Simulation summary

Compound	Space group	System	Method	Mean atomic volume [Å^3/atom]
orthorhombic GeHf3O8	Cmmm, No. 65	-	GGA-PBE	12.0
trigonal Cd3S2Se	P-3m1, No. 164	(10-10) in-plane biaxial strain of +1.5%	GGA-PBEsol	20.9
monoclinic AlGaO6Sc2	Cm, No. 8	-1.5% axial strain in the [100] direction	SevenNet-0 (machine-learned potential)	11.2
tetragonal C5HfNbTa3	I4mm, No. 107	(100) in-plane biaxial strain of +0.75%	SevenNet-l3i5 (machine-learned potential)	11.7